CdS₄SeZn₄ in R3m; PBEsol; stiffness matrix element C13 44.12 GPa; stiffness matrix element C33 136.8 GPa; stiffness matrix element C44 22.99 GPa; Poisson's ratio (Voigt–Reuss–Hill average) 0.324; longitudinal acoustic velocity (polycrystalline average) 4.824 km s⁻¹; v_t (polycrystal) 2.463 km s⁻¹